Formula	System	Method	Remark	Result
rutile GeO2 (P42/mnm) with Cl on 3.12% of the O sites (2.2×10²¹ cm⁻³)	periodic array of neutral dopants, at the undoped r2SCAN lattice, no spin-orbit coupling	TASK on r²SCAN geometries	the same calculation in HSE06 missed its lab check	rigid-band optical mass m*_opt along c of the undoped crystal at matched electron density 0.505 mₑ; m*_opt ⊥ c (undoped host, rigid bands, same n) 0.595 mₑ
P-doped SnO₂ (P42/mnm, 2.08% of Sn sites substituted, 5.7×10²⁰ cm⁻³)	periodically repeated neutral dopants, lattice constants fixed at the undoped r2SCAN values, no SOC	LAK on r²SCAN geometries	the same calculation in HSE06 missed its lab check	rigid-band optical mass m*_opt along c of the undoped crystal at matched electron density 0.309 mₑ; m*_opt ⊥ c (undoped host, rigid bands, same n) 0.376 mₑ
MoTe₂ (2H polytype, P63/mmc) containing 5.4×10²⁰ Nb atoms per cm³ on 4.17% of its Mo lattice sites	layered crystal in bulk form, neutral dopant superlattice, r2SCAN+rVV10 cell parameters of the undoped host, SOC excluded	HSE06 on r²SCAN+rVV10 geometries	this method missed its lab check	optical effective mass along c of the undoped host in the rigid-band approximation at the same hole concentration 2.13 mₑ; conductivity effective mass perpendicular to c for the undoped host with rigid bands at the same hole concentration 0.909 mₑ
antimony-doped TiO₂ in the anatase (I41/amd) structure (Sb on 3.12% of Ti sites, 9.1×10²⁰ Sb atoms per cm³)	periodically repeated neutral dopants, lattice constants fixed at the undoped r2SCAN values, no SOC	TASK on r²SCAN geometries	the same calculation in HSE06 missed its lab check	rigid-band optical mass m*_opt along c of the undoped crystal at matched electron density 6.26 mₑ; m*_opt ⊥ c (undoped host, rigid bands, same n) 0.638 mₑ
GaAlAs2 (P-4m2) with Si on 6.25% of the As sites (1.4×10²¹ cm⁻³)	ordered alloy, periodic array of neutral dopants, at the undoped r2SCAN lattice, no spin-orbit coupling	HSE06 on r²SCAN geometries	this method missed its lab check	optical effective mass along c of the undoped host in the rigid-band approximation at the same hole concentration 0.493 mₑ; conductivity effective mass perpendicular to c for the undoped host with rigid bands at the same hole concentration 0.495 mₑ
GaN:Cl (P63mc, [Cl] = 1.2×10²¹ cm⁻³, 2.78% of N sites)	periodically repeated neutral dopants, lattice constants fixed at the undoped r2SCAN values, no SOC	LAK on r²SCAN geometries	the same calculation in HSE06 missed its lab check	rigid-band optical mass m*_opt along c of the undoped crystal at matched electron density 0.554 mₑ; m*_opt ⊥ c (undoped host, rigid bands, same n) 0.618 mₑ
P6_3mc GaN with a substitutional Zr_Ga concentration of 6.1×10²⁰ cm⁻³ (1.39% of Ga sites)	periodically repeated neutral dopants, lattice constants fixed at the undoped r2SCAN values, no SOC	LAK on r²SCAN geometries	the same calculation in HSE06 missed its lab check	rigid-band optical mass m*_opt along c of the undoped crystal at matched electron density 0.346 mₑ; m*_opt ⊥ c (undoped host, rigid bands, same n) 0.388 mₑ
crystalline InGaZnO₄ (R3m) at a substitutional Re doping level of 1.4×10²¹/cm³ (Zn-site fraction 11.1%)	crystal with Ga and Zn in different layers, neutral dopants repeated periodically, lattice constants of the undoped crystal (r2SCAN), site symmetry 1, SOC excluded	DFT-r2SCAN	the same calculation in HSE06 missed its lab check; another form is close in energy, and other methods may prefer it	rigid-band optical mass m*_opt along c of the undoped crystal at matched electron density 0.519 mₑ; m*_opt ⊥ c (undoped host, rigid bands, same n) 0.444 mₑ
W_Ti-doped TiO₂ anatase (I41/amd) at 6.25% Ti-site occupancy (1.8×10^21 cm^-3)	periodically repeated neutral dopants, lattice constants fixed at the undoped r2SCAN values, no SOC	LAK on r²SCAN geometries	the same calculation in HSE06 missed its lab check	rigid-band optical mass m*_opt along c of the undoped crystal at matched electron density 19.6 mₑ; m*_opt ⊥ c (undoped host, rigid bands, same n) 1.03 mₑ
InGaZnO4 (R3m) with Ge on 4% of the Ga sites (4.9×10²⁰ cm⁻³)	crystal with Ga and Zn in separate layers, periodic array of neutral dopants, at the undoped r2SCAN lattice, no spin-orbit coupling	LAK on r²SCAN geometries	the same calculation in HSE06 missed its lab check	rigid-band optical mass m*_opt along c of the undoped crystal at matched electron density 0.361 mₑ; m*_opt ⊥ c (undoped host, rigid bands, same n) 0.358 mₑ
P6_3mc ZnO with a substitutional Br_O concentration of 5.9×10²⁰ cm⁻³ (1.39% of O sites)	periodically repeated neutral dopants, lattice constants fixed at the undoped r2SCAN values, no SOC	TASK on r²SCAN geometries	the same calculation in HSE06 missed its lab check	rigid-band optical mass m*_opt along c of the undoped crystal at matched electron density 0.386 mₑ; m*_opt ⊥ c (undoped host, rigid bands, same n) 0.404 mₑ
cerium-doped α-Ga₂O₃, R-3c, with Ce substituting for 1.56% of the Ga atoms (6.5×10²⁰ /cm³)	periodically repeated neutral dopants, lattice constants fixed at the undoped r2SCAN values, no SOC	DFT-r2SCAN	the same calculation in HSE06 missed its lab check; dopant states pin the Fermi level, so the carrier count is an estimate	rigid-band optical mass m*_opt along c of the undoped crystal at matched electron density 0.309 mₑ; m*_opt ⊥ c (undoped host, rigid bands, same n) 0.300 mₑ
H_O-doped TiO₂ anatase (I41/amd) at 3.12% O-site occupancy (1.8×10^21 cm^-3)	periodically repeated neutral dopants, lattice constants fixed at the undoped r2SCAN values, no SOC	LAK on r²SCAN geometries	the same calculation in HSE06 missed its lab check	rigid-band optical mass m*_opt along c of the undoped crystal at matched electron density 13.5 mₑ; m*_opt ⊥ c (undoped host, rigid bands, same n) 0.782 mₑ
tantalum-doped TiO₂ in the anatase (I41/amd) structure (Ta on 3.12% of Ti sites, 9.1×10²⁰ Ta atoms per cm³)	periodically repeated neutral dopants, lattice constants fixed at the undoped r2SCAN values, no SOC	TASK on r²SCAN geometries	the same calculation in HSE06 missed its lab check	rigid-band optical mass m*_opt along c of the undoped crystal at matched electron density 6.26 mₑ; m*_opt ⊥ c (undoped host, rigid bands, same n) 0.638 mₑ
P-4m2 phase of GaAlAs₂ with magnesium substituted for 6.25% of its gallium atoms (6.8×10²⁰ dopants per cm³)	ordered alloy, neutral dopants in a periodic supercell, undoped r2SCAN lattice parameters, without SOC	DFT-r2SCAN	the same calculation in HSE06 missed its lab check	optical effective mass along c of the undoped host in the rigid-band approximation at the same hole concentration 0.482 mₑ; conductivity effective mass perpendicular to c for the undoped host with rigid bands at the same hole concentration 0.485 mₑ
GaN (P63mc) with Hf on 6.25% of the Ga sites (2.7×10²¹ cm⁻³)	periodic array of neutral dopants, at the undoped r2SCAN lattice, no spin-orbit coupling	DFT-r2SCAN	the same calculation in HSE06 missed its lab check	rigid-band optical mass m*_opt along c of the undoped crystal at matched electron density 0.593 mₑ; m*_opt ⊥ c (undoped host, rigid bands, same n) 0.663 mₑ